Calculated properties

Task: estimate the HSE06 + transition-state theory with r²SCAN prefactors result for V_O defect in amorphous InGaZnO4 generated with a cooling rate of 3 K/ps (mean across samples) (remark: a learned potential made the glass; not checked against measurements).
Answer: activation energy of the defect's diffusivity (charge +2, 100 to 400 °C) 1.59 eV